Crystal  Case  Theory  Remark  Quadrupole coupling C_Q of ¹¹⁵In [MHz]  Field-gradient asymmetry η
amorphous InGaZnO4 of low density (4.75 g/cm³)  In atom (with a share of the trapped electrons; neighbours O at 2.12, 2.15, 2.18 and 2.32 Å; nearest metal Ga at 2.81 Å; 1.89 Å from the defect) at an O vacancy (charge 0; the missing O was bonded to 1 In and 2 Ga; nearest metals Ga at 1.5 Å, In at 1.9 Å, Ga at 2.7 Å, Zn at 3.2 Å and Zn at 3.3 Å)  LAK on r2SCAN geometries  such values missed their lab check, which had only other elements; a learned potential made the glass  153  0.04